Calculated properties

optPBE-vdW gives Ti2TaMoCo12 in Fmm2 (remark: doubtful: it includes the strain energy of another functional's geometry) an alloy formation enthalpy from the Pmm2 parent compounds TiMoCo6 and TiTaCo6 of -0.437 meV/atom.